Calculated properties

r2SCAN predicts that a neutral La-on-Zn antisite (site 3 of 3) in La2CuZn4Al3 in P-4m2 (30-atom cell) has a mean outward relaxation of the nearest neighbours around the defect of 0.460 angstrom and a largest displacement magnitude among host-lattice atoms of 0.670 angstrom. r2SCAN gives a neutral vanadium antisite on the Ta site in Rh6TaV in #123 (32-atom cell) a mean outward relaxation of the nearest neighbours around the defect of -0.032 angstrom and a largest displacement magnitude among host-lattice atoms of 0.035 angstrom. r2SCAN predicts that a neutral As vacancy in As3GeRh6Sr in #187 (33-atom cell) has a mean outward relaxation of the nearest neighbours around the defect of 0.059 angstrom and a largest displacement magnitude among host-lattice atoms of 0.170 angstrom. PBEsol predicts that a neutral P vacancy (site 2 of 5) in Ga5Al3P8 in Pmm2 (32-atom cell) has a mean outward relaxation of the nearest neighbours around the defect of -0.225 angstrom and a largest displacement magnitude among host-lattice atoms of 0.425 angstrom. r2SCAN gives a neutral Ga-on-Sc antisite (site 1 of 2) in Sc2Ga2AlN5 in R3m (40-atom cell) a mean outward relaxation of the nearest neighbours around the defect of -0.040 angstrom and a largest displacement magnitude among host-lattice atoms of 0.049 angstrom. r2SCAN predicts that a neutral Zn vacancy (site 1 of 3) in Ba2Ge3InZn4 in #115 (30-atom cell) has a mean outward relaxation of the nearest neighbours around the defect of 0.098 angstrom and a largest displacement magnitude among host-lattice atoms of 0.145 angstrom. HSE06 gives a neutral F vacancy (site 1 of 2) in F6Li2Pb in #146 (36-atom cell) a mean outward relaxation of the nearest neighbours around the defect of 0.217 angstrom and a largest displacement magnitude among host-lattice atoms of 0.490 angstrom. PBEsol predicts that a neutral Hf-on-Mn antisite in HfNbMnCo in F-43m (32-atom cell) has a mean outward relaxation of the nearest neighbours around the defect of 0.080 angstrom and a largest displacement magnitude among host-lattice atoms of 0.082 angstrom.